Computed values

Calculations on Al(C2H5)Br2 on Al-terminated ZrAl3(110) with the ZrAl₃-type (D0₂₃) structure with detailed balance with unit sticking on RPBE//rev-vdW-DF2 (remark: the same calculation in rev-vdW-DF2 missed its lab check on binding energies) yield a lg(k_des/s⁻¹) at T = 200 °C of 6.8, a lg(k_des/s⁻¹) at T = 300 °C of 8.6 and a lg(k_des/s⁻¹) at T = 400 °C of 9.9.

With detailed balance with unit sticking on optB88-vdW//rev-vdW-DF2, we obtain for CH3CHCH2_ads on rhodium (100) (remark: the same calculation in rev-vdW-DF2 missed its lab check on binding energies) a lg(k_des/s⁻¹) at T = 200 °C of 2.3, a lg(k_des/s⁻¹) at T = 300 °C of 4.8 and a lg(k_des/s⁻¹) at T = 400 °C of 6.6.